formula	case	theory	remark	result
extra O atom at an interstitial site near the amorphous SiO2/amorphous InGaZnO4 interface	3.0 Å from interface 2 in a-InGaZnO4, coordinated by 1 In and 1 O in the +1 charge state and by 3 In in the -2 charge state	HISS	one site in one model; the glass itself may hold the carrier; includes a wider rearrangement of the stack; not converged with the cell's size; its depth differs with its charge; the same calculation in HSE06 missed its lab check	thermodynamic transition level ε(0/-2) relative to the valence band maximum of amorphous InGaZnO4 2.82 eV
an O vacancy near the interface of amorphous Al2O3 on amorphous InGaZnO4	6.4 Å into the amorphous InGaZnO4 from interface 1	HISS	one site in one model; a metastable level in HSE06; the glass itself may hold the carrier; the same calculation in HSE06 missed its lab check	thermodynamic transition level ε(+1/0) relative to the valence band maximum of amorphous InGaZnO4 2.87 eV